DFT results

In$_2$GaBi (P4/mmm) / r2SCAN+rVV10 / centre of gravity of the occupied Ga 4p states with respect to the Fermi energy: -3.75 eV / n(Bi 6s) per atom summed over filled states: 1.8 / centre of gravity of the occupied Bi 6s states with respect to the Fermi energy: -10.74 eV / n(Bi 6p) per atom summed over filled states: 3.0 / centre of gravity of the occupied Bi 6p states with respect to the Fermi energy: -2.87 eV
Na4Zr2Ge3O12 (R-3c) / r2SCAN / average partial charge on sodium by Bader partitioning: 0.90 e / average partial charge on zirconium by Bader partitioning: 2.74 e / average partial charge on germanium by Bader partitioning: 2.47 e / average partial charge on oxygen by Bader partitioning: -1.37 e
Rb$_2$Pd$_3$Se$_4$ (Fmmm) / HSE06 / computed band gap: 1.55 eV
Zr$_2$TaZn (Pmmm) / r2SCAN / optical reflectivity R at 450 nm: 55 % / optical reflectivity R at 550 nm: 54 % / optical reflectivity R at 633 nm: 61 % / optical reflectivity R at 650 nm: 61 %
Ba$_2$AlO$_3$F (P4/nmm) / HSE06 / computed lowest direct bandgap: 5.04 eV / computed E$_g$^SOC: 4.46 eV
Ca$_2$MnO$_3$(PO$_4$) (Cm) / r2SCAN+U / magnetization M: 0.00 μ_B/atom
GaCr5Se8 (F-43m) / r2SCAN / EFG V$_{zz}$ (Ga): 0.00 ×10²¹ V/m²
CsCl-type MgAu / r2SCAN / plasma frequency: 9.06 eV / Fermi-surface rms average of v$_F$: 14.4 ×10⁵ m/s / bulk resistivity × electron mean free path: 8.75 ×10⁻¹⁶ Ω m²
Sc$_6$Ge$_2$BiTe$_3$ (C2/m) / r2SCAN (remark: metallic, and in good metals electrons carry most of the heat) / B/G: 1.57 / longitudinal sound velocity v$_L$: 4.73 km/s / v$_t$: 2.77 km/s / Debye velocity: 3.07 km/s / Debye temperature T$_D$: 316 K / glass limit of κ$_{lat}$: 0.68 W/(m·K)
Nb$_2$VRu (P4/mmm) / r2SCAN / average partial charge on niobium by Bader partitioning: 0.50 e / average partial charge on vanadium by Bader partitioning: 0.25 e / average partial charge on ruthenium by Bader partitioning: -1.24 e
L12 Ni$_3$In / r2SCAN / n(Ni 3d) per atom summed over filled states: 8.9 / centre of gravity of the occupied Ni 3d states with respect to the Fermi energy: -1.76 eV / n(In 5s) per atom summed over filled states: 1.3 / centre of gravity of the occupied In 5s states with respect to the Fermi energy: -6.68 eV / n(In 5p) per atom summed over filled states: 2.5 / centre of gravity of the occupied In 5p states with respect to the Fermi energy: -4.06 eV
Tm5Ir3 (P63/mcm) / r2SCAN / plasma frequency: 2.36 eV / Fermi-surface rms average of v$_F$: 3.16 ×10⁵ m/s / bulk resistivity × electron mean free path: 30.8 ×10⁻¹⁶ Ω m² / lowest Drude plasma frequency: 2.31 eV / maximum plasma energy ħω_p: 2.46 eV / ρλ along the most favorable axis: 27.0 ×10⁻¹⁶ Ω m²
Rb$_2$U$_2$O$_7$ (P2$_1$/c) / r2SCAN shifted to the HSE06 gap / refractive index at 589 nm for light polarized along b: 1.93 / principal refractive index at 589 nm (axis close to the bc-plane normal): 1.97 / index of refraction at 589 nm for light polarized 9° from the c-axis: 1.98
Sc$_4$FeAu$_3$ (P4/mmm) / r2SCAN / average Bader volume of Sc: 11.1 Å3 / average Bader volume of Fe: 22.6 Å3 / average Bader volume of Au: 27.4 Å3
monoclinic Li4NiO6Ru (C2) / r2SCAN+U / single-crystal elastic constant C11: 238 GPa / single-crystal elastic constant C12: 67.7 GPa / single-crystal elastic constant C13: 44.6 GPa / single-crystal elastic constant C22: 259 GPa / single-crystal elastic constant C23: 48.6 GPa / single-crystal elastic constant C33: 206 GPa
CaPd4In2Ga (R-3m) / r2SCAN / electronic density of states at the Fermi level N(E$_F$): 0.33 per eV per atom